First-principles data

Compound; Symmetry; Method; Result
Cu3Au3Ga2; R32; r2SCAN meta-GGA; (ρλ)_max (worst transport axis) 12.8 ×10⁻¹⁶ Ω m²
Ca4AgIn; P21/m; r2SCAN meta-GGA; (ρλ)_max (worst transport axis) 40.1 ×10⁻¹⁶ Ω m²
La4Ge5Si2; P2/m; r2SCAN meta-GGA; (ρλ)_max (worst transport axis) 33.0 ×10⁻¹⁶ Ω m²
Ca3Ni6P5; Pmmn; r2SCAN meta-GGA; (ρλ)_max (worst transport axis) 34.4 ×10⁻¹⁶ Ω m²
Ca6Au2NS; P21/c; r2SCAN+rVV10; (ρλ)_max (worst transport axis) 38.4 ×10⁻¹⁶ Ω m²
CaAg2Zn10; Fmmm; r2SCAN meta-GGA; (ρλ)_max (worst transport axis) 13.5 ×10⁻¹⁶ Ω m²
Ba2Pt3AgIn4; P-4m2; r2SCAN meta-GGA; (ρλ)_max (worst transport axis) 33.9 ×10⁻¹⁶ Ω m²
Ti4Co3Rh; R-3m; r2SCAN meta-GGA; "(ρλ)_max (worst transport axis) 13.6 ×10⁻¹⁶ Ω m²; degree of spin polarization of the current 20 %"
PdIn; C2/m; r2SCAN meta-GGA; (ρλ)_max (worst transport axis) 20.7 ×10⁻¹⁶ Ω m²
Sr3ZnGa3; C2/m; r2SCAN meta-GGA; (ρλ)_max (worst transport axis) 43.8 ×10⁻¹⁶ Ω m²
BiAlAsO6; P-31c; r2SCAN meta-GGA; (ρλ)_max (worst transport axis) 31.2 ×10⁻¹⁶ Ω m²
La9MgIn2; P4/mmm; r2SCAN meta-GGA; "(ρλ)_max (worst transport axis) 23.7 ×10⁻¹⁶ Ω m²; degree of spin polarization of the current 2 %"
WRh9Ga2; P4/mmm; r2SCAN meta-GGA; (ρλ)_max (worst transport axis) 16.0 ×10⁻¹⁶ Ω m²
SrMgPd5P2; P4/mmm; r2SCAN meta-GGA; (ρλ)_max (worst transport axis) 28.4 ×10⁻¹⁶ Ω m²
V4SnC2Sb; P-6m2; r2SCAN meta-GGA; "(ρλ)_max (worst transport axis) 32.7 ×10⁻¹⁶ Ω m²; degree of spin polarization of the current -5 %"
KLiIrBr6; P-31c; r2SCAN+rVV10; "(ρλ)_max (worst transport axis) 669 ×10⁻¹⁶ Ω m²; degree of spin polarization of the current -100 %"
Ca4Sn2N; I41/amd; r2SCAN meta-GGA; (ρλ)_max (worst transport axis) 45.1 ×10⁻¹⁶ Ω m²
MnFe5; Amm2; r2SCAN meta-GGA; "(ρλ)_max (worst transport axis) 9.98 ×10⁻¹⁶ Ω m²; degree of spin polarization of the current 65 %"
CaNiO3; I4/mcm; r2SCAN+U; "(ρλ)_max (worst transport axis) 23.8 ×10⁻¹⁶ Ω m²; degree of spin polarization of the current 100 %"
Ca2Ag3Zn; Fmmm; r2SCAN meta-GGA; (ρλ)_max (worst transport axis) 16.7 ×10⁻¹⁶ Ω m²
Rb2Ag2VTe4; C222; r2SCAN+rVV10; "(ρλ)_max (worst transport axis) 317 ×10⁻¹⁶ Ω m²; degree of spin polarization of the current 100 %"
TaPd5P; P4/mmm; r2SCAN meta-GGA; (ρλ)_max (worst transport axis) 22.4 ×10⁻¹⁶ Ω m²
Au6Zn2In; C2/m; r2SCAN meta-GGA; (ρλ)_max (worst transport axis) 14.3 ×10⁻¹⁶ Ω m²
U2Ru3Si5; C2/c; r2SCAN meta-GGA; (ρλ)_max (worst transport axis) 59.4 ×10⁻¹⁶ Ω m²